Simulation summary

DFT (PBEsol) gives a 180° wall with an (010) wall plane in the polar o-phase (Pca2_1) of HfO2 (with the tetragonal pattern reversed and the polar layers shifted by half a cell) (remark: not checked against measurements) a ΔP across the wall (O staying in its cation tetrahedron) of 108.7 μC/cm².